{"formula": "Mo(110), with half a layer of O in threefold hollows (2×1)", "case": "surface Mo atom (bonded to 10 Mo, and to O of the adsorbate; 1.2 Å below the adsorbate-free surface's top heavy atom) beside reacted 2,2,6,6-tetramethyl-3,5-heptanedione (enol) (split into C11H19O2 (on Mo) and H (on O)), coverage 0.55 per nm²", "xc": "r2SCAN ΔSCF on r2SCAN+rVV10 geometries", "remark": "its lab check passed, but had no case like this; other products may be lower", "BE(Mo 3d5/2) relative to the Fermi edge with single-line experimental calibration [eV]": 227.71, "binding energy offset of the molybdenum 3d5/2 photoemission peak from the substrate's own peak [eV]": -0.19, "initial-state contribution to the Mo 3d5/2 core-level shift relative to the substrate peak [eV]": -0.03, "Mo 3d5/2 final-state shift vs. the substrate line [eV]": -0.16}
{"formula": "hydroxylated (-111) surface of monoclinic HfO2 with 2.3 terminal and 2.3 bridging OH groups per nm²", "case": "Mo atom (bonded to 4 N, and to 2 O of the surface) of intact adsorbed Mo(NtBu)2(NMe2)2, θ = 0.57 nm⁻²", "xc": "PBEsol ΔSCF on r2SCAN+rVV10 geometries", "remark": "its lab check passed, but had no case like this; its calibration, in a metal, may not carry over; less sure for a transition metal in a compound", "Mo 3d5/2 core-level binding energy (CLBE, from the surface's pre-adsorption vacuum level, aligned to one measured peak) [eV]": 235.03}
{"formula": "amorphous Al2O3 between Mo(110) electrodes with 6.2 more O per nm²", "case": "Mo atom (bonded to 1 O at 2.47 Å, 1 Cl at 2.48 Å and 9 Mo at 2.53 to 3.23 Å; bonded to the added Cl; in the electrode's outer plane) at interstitial Cl (2.2 Å into the amorphous Al2O3 from the electrode's outer plane) in a stack", "xc": "PBEsol ΔSCF on r2SCAN geometries", "remark": "atoms' shifts narrowly missed their lab check; one small model of the interface; the stack has a lower, rebuilt form; includes a wider rearrangement of the stack", "Mo 3d5/2 CEBE (zero at EF, scale calibrated to one measured line) [eV]": 227.99, "Mo 3d core-electron binding energy (CEBE) minus its mean inside the electrode without the defect [eV]": -0.14, "Mo 3d initial-state shift with respect to the average binding energy in the electrode interior of the defect-free stack [eV]": 0.03, "ΔEB(Mo 3d), final-state component, with zero at the mean line inside the electrode of the defect-free stack [eV]": -0.17}
{"formula": "OH–Si(111) with 100% coverage of the atop sites", "case": "Mo atom (in Cl2MoO2; bonded to 2 O and 2 Cl, and to 2 O of the surface) of reacted MoO2Cl2 (split into Cl2MoO (on O) and O (on Si)), θ = 0.87 nm⁻²", "xc": "PBEsol ΔSCF on r2SCAN+rVV10 geometries", "remark": "its lab check passed, but had no case like this; an idealized termination; its calibration, in a metal, may not carry over; other products may be lower; less sure, as electrons probably drifted into a level that the hole pulls down; less sure for a transition metal in a compound", "Mo 3d5/2 core-level binding energy (CLBE, from the surface's pre-adsorption vacuum level, aligned to one measured peak) [eV]": 234.21}
{"formula": "Ge(100)-(2×1):H with H–Ge–Ge–H dimers", "case": "Mo atom (in Cl2MoO2; bonded to 2 O and 2 Cl, and to Ge of the surface) of reacted MoO2Cl2 (inserted into a surface Ge-Ge bond), θ = 0.78 nm⁻²", "xc": "r2SCAN ΔSCF on r2SCAN+rVV10 geometries", "remark": "its lab check passed, but had no case like this; its calibration, in a metal, may not carry over; other products may be lower; less sure, as electrons probably drifted into a level that the hole pulls down; less sure for a transition metal in a compound", "Mo 3d5/2 core-level binding energy (CLBE, from the surface's pre-adsorption vacuum level, aligned to one measured peak) [eV]": 235.63}
{"formula": "clean InP(110) slab", "case": "Mo atom (bonded to 6 F, and to P of the surface) of intact adsorbed MoF6, θ = 0.68 nm⁻²", "xc": "PBEsol ΔSCF on r2SCAN+rVV10 geometries", "remark": "its lab check passed, but had no case like this; its calibration, in a metal, may not carry over; less sure, as electrons probably drifted into a level that the hole pulls down; functionals disagree widely; less sure for a transition metal in a compound", "Mo 3d5/2 core-level binding energy (CLBE, from the surface's pre-adsorption vacuum level, aligned to one measured peak) [eV]": 237.32}
{"formula": "bare Ru(0001)", "case": "Mo atom (bonded to 4 N, and to Ru of the surface) of intact adsorbed Mo(NtBu)2(NMe2)2, coverage 0.63 per nm²", "xc": "RPBE ΔSCF on r2SCAN+rVV10 geometries", "remark": "its lab check passed, but had no case like this; partly dissociated, with a bond stretched by over 18%; its calibration, in a metal, may not carry over; less sure for a transition metal in a compound", "BE(Mo 3d5/2) relative to the Fermi edge with single-line experimental calibration [eV]": 228.69}